## In2AlN3 (indium aluminum nitride) in I-4m2, No. 119, (1 0 0) surface, 6.7-Å-thick slab
GGA-PBEsol results
surface energy: 1.67 J/m²

## Ti3Ni in Cmcm, (001) surface, 6.1 Å film
SevenNet-l3i5 (machine-learned potential) results
surface energy: 1.28 J/m²